At the r²SCAN+rVV10 level, C7H5CuN3O2 (space group Pnma) shows a vibrational contribution to the free energy at 50 K of 181 meV atom⁻¹, a vibrational contribution to the free energy at 100 K of 180 meV atom⁻¹, a vibrational contribution to the free energy at 200 K of 173 meV atom⁻¹, a vibrational contribution to the free energy at 298 K of 162 meV atom⁻¹, a vibrational contribution to the free energy at 600 K of 108 meV atom⁻¹ and a vibrational contribution to the free energy at 1000 K of -4 meV atom⁻¹.
At the HSE06 + spin-orbit coupling level, free holes in BaAu2F8 (space group I-4, #82) (remark: The holes are so heavy that they may hop rather than move in bands, which the calculation assumes) shows a Seebeck coefficient S at T = 600 K and doping concentration 1e+18 cm⁻³ of 825 uV/K, a Seebeck coefficient S at T = 600 K and doping concentration 1e+19 cm⁻³ of 627 uV/K, a Seebeck coefficient S at T = 600 K and doping concentration 1e+20 cm⁻³ of 428 uV/K and a Seebeck coefficient S at T = 600 K and doping concentration 1e+21 cm⁻³ of 228 uV/K.
At the r²SCAN+rVV10 level, 6R-TaSe2 shows a percentage lattice strain Δa/a at 1% volume dilatation of 0.14 and a Δc/c (%) per 1% ΔV/V of 0.72.
According to r2SCAN, Ca4OCl6 (space group P63mc) has a Raman shift of the strongest line of 416 1/cm, an area fraction of the most intense Raman line in per cent of 12, a scattering efficiency per unit path length and solid angle of the strongest Raman peak of 7.7 ×10⁻⁹ per cm per sr, a sum of the scattering efficiencies of all Raman lines of 64 ×10⁻⁹ per cm per sr and a mean ε∞ of 3.09.